Simulation summary

HSE06 gives a La-for-Al substitution in α-aluminium oxide (charge +2, spin 1, about C1 symmetry, nucleus: O with 4 Al at 1.86 to 1.99 Å, 2.57 Å from the atom with the most spin) a l = 1 component of the spin population in the atom's PAW sphere of 0.030 electrons.
HSE06 predicts that the vacancy–Al complex (V_N–Al_Si) in β-trisilicon tetranitride (charge -1, spin 1/2, on the N site with 3 Si at a mean 1.73 Å, about Cs symmetry, nucleus: N with 2 Si at 1.70 Å and 1 Al at 1.89 Å, 2.98 Å from the atom with the most spin) has a l = 1 component of the spin population in the atom's PAW sphere of 0.015 electrons.
HSE06 gives a Ni-for-Hf substitution in m-hafnium dioxide (charge +2, spin 1, about C1 symmetry, nucleus: O with 1 Ni at 1.94 Å and 2 Hf at 2.33 to 2.48 Å, with the most spin) (remark: a lower, rearranged state exists) a l = 1 component of the spin population in the atom's PAW sphere of 0.757 electrons.
HSE06 gives the N–Al complex (N_O–Al_Si) in alpha-quartz silicon dioxide [P3221, trigonal] (charge +1, spin 1/2, about C1 symmetry, nucleus: O with 1 Si at 1.59 Å and 1 Al at 1.69 Å, 2.61 Å from the atom with the most spin) a l = 1 component of the spin population in the atom's PAW sphere of 0.009 electrons.
HSE06 predicts that a Cu-for-Hf substitution in hafnium zirconate [Pc, monoclinic] (polar orthorhombic phase, Hf and Zr in alternate (001) planes, charge +1, spin 2, about C1 symmetry, nucleus: O with 1 Cu at 1.94 Å and 2 Zr at 2.04 to 2.16 Å, 1.94 Å from the atom with the most spin) (remark: this charge is never the stable one; a lower, rearranged state exists) has a l = 1 component of the spin population in the atom's PAW sphere of 0.222 electrons.
HSE06 gives a vacancy of O next to a vacancy of O in alpha-quartz GeO2 [P3121] (charge +1, spin 1/2, about C1 symmetry, nucleus: O with 2 Ge at 1.73 to 1.76 Å, 3.47 Å from the atom with the most spin) (remark: this charge is never the stable one) a l = 1 component of the spin population in the atom's PAW sphere of 0.036 electrons.
HSE06 gives the vacancy–Mg complex (V_Zn–Mg_Zn) in zinc(II) oxide (charge +1, spin 3/2, about Cs symmetry, nucleus: O with 3 Zn at 2.01 to 2.02 Å, 3.63 Å from the atom with the most spin) a l = 1 component of the spin population in the atom's PAW sphere of 0.670 electrons.
HSE06 predicts that an Al-for-Sn substitution in tetragonal rutile stannic oxide (charge 0, spin 1/2, about C2v symmetry, nucleus: O with 1 Al at 1.95 Å and 2 Sn at 2.06 to 2.07 Å, 2.74 Å from the atom with the most spin, mean of 4 alike) has a l = 1 component of the spin population in the atom's PAW sphere of 0.024 electrons.
HSE06 predicts that the vacancy–Hf complex (V_Zn–Hf_In) in indium gallium zinc oxide [P2/m, monoclinic] (Ga and Zn ordered in rows, charge 0, spin 1/2, on the In site with 6 O at a mean 2.19 Å, about C1 symmetry, nucleus: O with 1 Ga at 1.89 Å and 1 Zn at 1.99 Å, with the most spin) (remark: this charge is never the stable one) has a l = 1 component of the spin population in the atom's PAW sphere of 0.689 electrons.
HSE06 predicts that the vacancy–Al complex (V_O–Al_Ti) in rutile (titania) (charge 0, spin 1/2, about C1 symmetry, nucleus: O with 3 Ti at 1.87 to 2.01 Å, 2.01 Å from the atom with the most spin) has a l = 1 component of the spin population in the atom's PAW sphere of -0.011 electrons.
HSE06 predicts that a vacancy on the Mg sublattice in magnesia (charge +1, spin 3/2, about C2v symmetry, nucleus: O with 5 Mg at 2.12 to 2.23 Å, 2.97 Å from the atom with the most spin) (remark: HSE06, which gave the structure, may spread the hole too far) has a l = 1 component of the spin population in the atom's PAW sphere of 0.588 electrons.
HSE06 predicts that Co in an interstitial position in gallium(III) nitride (charge +1, spin 1, about C3v symmetry, nucleus: N with 4 Ga at 1.96 to 2.00 Å, 2.41 Å from the atom with the most spin, mean of 3 alike) has a l = 1 component of the spin population in the atom's PAW sphere of 0.021 electrons.
HSE06 predicts that a vacancy on the Si sublattice in hafnium orthosilicate [I41/amd, tetragonal] (charge +1, spin 3/2, about Cs symmetry, nucleus: O with 2 Hf at 2.06 to 2.12 Å and 1 O at 2.19 Å, with the most spin) (remark: this charge is never the stable one; a lower, rearranged state exists; the state is in doubt; the ground state is unsure) has a l = 1 component of the spin population in the atom's PAW sphere of 0.697 electrons.
HSE06 predicts that a C-for-N substitution in aluminium nitride (charge +1, spin 1, about C1 symmetry, nucleus: N with 4 Al at 1.87 to 1.91 Å, 3.09 Å from the atom with the most spin, mean of 3 alike) has a l = 1 component of the spin population in the atom's PAW sphere of 0.048 electrons.
HSE06 predicts that the vacancy–F complex (V_N–F_O) in sinoite (disilicon dinitride oxide) (charge -1, spin 1/2, about C1 symmetry, nucleus: N with 3 Si at 1.69 to 1.82 Å, 1.82 Å from the atom with the most spin) has a l = 1 component of the spin population in the atom's PAW sphere of 0.024 electrons.
HSE06 gives a Zn-for-Ga substitution in beta-gallia [C2/m, monoclinic] (charge +1, spin 1, on the Ga site with 4 O at a mean 1.84 Å, about Cs symmetry, nucleus: O with 3 Ga at 1.87 to 2.03 Å, 2.37 Å from the atom with the most spin, mean of 2 alike) a l = 1 component of the spin population in the atom's PAW sphere of 0.206 electrons.
HSE06 predicts that a Na-for-In substitution in bixbyite indium sesquioxide (charge -1, spin 1/2, on the In site with 6 O at a mean 2.18 Å, about C1 symmetry, nucleus: O with 3 In at 2.16 to 2.40 Å and 1 Na at 2.48 Å, with the most spin) (remark: this charge is never the stable one) has a l = 1 component of the spin population in the atom's PAW sphere of 0.667 electrons.
HSE06 gives H in an interstitial position in c-boron nitride (charge 0, spin 1/2, about C3v symmetry, nucleus: N with 1 H at 1.05 Å and 3 B at 1.52 Å, 2.36 Å from the atom with the most spin) a l = 1 component of the spin population in the atom's PAW sphere of 0.126 electrons.